First-principles data

Compound & Symmetry & Case & Theory & Remark & Result & lab value \\
\hline
4H-ZnS & P6$_3$mc & +1.5% biaxial strain in the (0001) plane & LDA & - & hole effective mass m$_h$* harmonically averaged over directions 0.374 m₀; E$_{strained}$ − E$_{unstrained}$ 4.427 meV/atom; mean biaxial stress (tension positive) 2.474 GPa & unstrained ZnS (wurtzite, P63mc): hole mass 0.6 m_e \\
BiSbTe$_3$ & R3m & at 8 GPa & rSCAN & - & density of states within about 0.2 eV of the Fermi energy 0.434 states/eV per atom & - \\
B1 InP & - & - & PBE & - & B$_0$ 74 GPa & bulk modulus 130 GPa (6-coordinate, high-pressure phase) \\
ZrTiSiGe & Pmm2 & - & PBEsol & - & atomic volume 17 Å^3/atom & - \\
Li$_2$AgPd & Fm-3m & - & PET-MAD-S 1.6 (machine-learned potential) & - & atomic volume 14 Å^3/atom & - \\
Hf$_2$ZrS$_6$ & R-3 & +1.5% biaxial strain in the (0001) plane & PBE & - & electron effective mass m* 0.67 m₀ & - \\
honeycomb Na$_2$IrO$_3$ & - & +2.25% uniaxial strain along [100] & SevenNet-l3i5 (machine-learned potential) & - & atomic volume 12 Å^3/atom & - \\
Ge$_2$PtS$_3$Se$_3$ & - & nanosheet & PBE & doubtful & electron affinity 4.9 eV & - \\
ordered Mg$_{0.5}$Zn$_{0.5}$Au$_3$ & P4/mmm & - & r²SCAN & - & formation energy -0.3 eV per atom & - \\
SrAgOF & P4/nmm & at 4 GPa & WC & - & calculated band gap 0.5 eV & - \\
Li$_2$O & Fm-3m & at 8 GPa & r²SCAN & - & calculated minimum direct energy gap 7.000 eV & - \\
ZnCd$_2$WN$_4$ & Pc & +1.5% biaxial strain in the (001) plane & PBE & - & hole effective mass m$_h$* harmonically averaged over directions 1.294 m₀ & - \\
AlN & - & nanosheet, +1.6% biaxial strain in its plane & HSE06 & - & VBM depth below vacuum 6.1 eV & - \\
vacancy-ordered double perovskite K$_2$SnBr$_6$ & Fm-3m & - & HSE06@PBE & - & calculated minimum direct energy gap 2.124 eV & - \\
2H-SiC & - & started as wurtzite & PBEsol & - & relative total energy (Cm phase taken as zero) -265.4 meV/atom & - \\
Cd$_3$SeTe$_2$ & P3m1 & - & PBEsol & - & atomic volume 32 Å^3/atom & - \\